Simulation summary

crystal, case, method, remark, result
"SiH₂CH₃* on the Si-terminated RhSi(011) surface (MnP structure type, axes b < a < c)", -, rev-vdW-DF2, -, shortest bond from adsorbate Si to surface Rh 2.38 Å; shortest bond from adsorbate H to surface Rh 1.79 Å; C-H bond length within the adsorbate 1.10 Å; C-Si bond length within the adsorbate 1.88 Å; longest Si-H bond length within the adsorbate 1.66 Å
SiH4 adsorbed on Rh(111) precovered with 7.0 Cl per nm², 1.01 nm² cell, rev-vdW-DF2, an adsorbed state may be short-lived; it may split as it lands, shortest bond from adsorbate Si to surface Rh 2.33 Å; shortest bond from adsorbate H to surface Rh 1.62 Å; longest Si-H bond length within the adsorbate 1.85 Å